Q: What does HSE06 with spin–orbit coupling give for SrSnOTe (Pnma)?
A: The undoped conductivity over relaxation time (900 K) is 0.0012 ×10¹⁸ per Ω m s.

Task: estimate the r2SCAN with spin–orbit coupling result for GaAlTe3 (Cc) (remark: The undoped crystal's own electrons and holes change the coefficient by 10 μV/K or more up to 10¹⁸ per cm³ at 900 K, and the second set's often at heavier doping and lower temperature too. Those values hang on the gap, and on giving electrons and holes the same relaxation time. r2SCAN usually makes a gap too narrow. HSE06 gives these bands a gap of 1.23 eV).
Answer: undoped conductivity over relaxation time (600 K) 0.0011 ×10¹⁸ per Ω m s and undoped conductivity over relaxation time (900 K) 0.033 ×10¹⁸ per Ω m s